DFT results

crystal  case  functional  remark  defect level (+3/+2) above EV of a-In₃GaZn₂O₈ [eV]
In-site Al with added H close to the a-Al₂O₃/a-In₃GaZn₂O₈ interface  distance from interface 1 into the amorphous Al₂O₃: 0.1 Å  hybrid DFT (HSE06)  one site in one model; a metastable level; its depth differs with its charge; this method missed its lab check  1.09